When tetragonal Zr2Mo3Tc4Pb in P4/mmm is calculated with PBEsol, the calculated bandgap is 0.0 eV.
We ran HSE06 on cesium tin(IV) iodide double perovskite and found that its calculated bandgap is 0.9 eV.
When monoclinic Ti2SnO6 in C2/m is calculated with B3LYP, the calculated bandgap is 4.2 eV.
When Al2Ge4O9 in R3 is calculated with G0W0 with spin-orbit coupling, the calculated bandgap is 5.7 eV.